rev-vdW-DF2 gives the reaction HCOOH* → CHOH* + O* on Ru(0001) precovered with 1.3 chd per nm² (1.59 nm² cell, chd: 1,3-cyclohexadiene) (remark: the search may have missed a lower arrangement of the layer) a d_TS(O-C), breaking bond of 1.80 angstrom, a magnitude of the imaginary vibrational wavenumber at the saddle point, slab kept rigid of 283 cm^-1, a q_Bader(ads) at the TS of -0.71 e and a ZPE correction to the forward barrier of -0.03 eV.